First-principles data

ZrCuSiAs-type AsLaOZn, As(3d) photoemission peak, reference: arsenic, in space group 166
functional: r2SCAN
binding energy relative to the valence band maximum: 40.16 eV
core-level binding energy shift: -1.54 eV
initial-state term of the binding energy shift ΔEB: -1.85 eV
screening contribution to the core-level shift: 0.31 eV